Calculated properties

- LaMg$_{2}$Zn$_{2}$In$_{2}$ (R$\bar{3}$m): r2SCAN meta-GGA La 5d projected DOS at the Fermi level (states/eV per La atom) 0.70, La 4f projected DOS at the Fermi level (states/eV per La atom) 0.065, Zn 3d projected DOS at the Fermi level (states/eV per Zn atom) 0.006, In 5s projected DOS at the Fermi level (states/eV per In atom) 0.007, In 5p projected DOS at the Fermi level (states/eV per In atom) 0.24